Computed values

compound, symmetry, method, total DOS at the Fermi energy calculated with SOC [per eV per atom]
Hf2TiAg, P4/mmm, DFT-r2SCAN, 0.80
Ba₂YPd₄Sn₃, "P4̄m2, tetragonal", DFT-r2SCAN, 0.53
Au₃In, "P6₃/mmc, hexagonal", DFT-r2SCAN, 0.34
MoCo₂Pt, "I4̄m2, tetragonal", DFT-r2SCAN, 0.53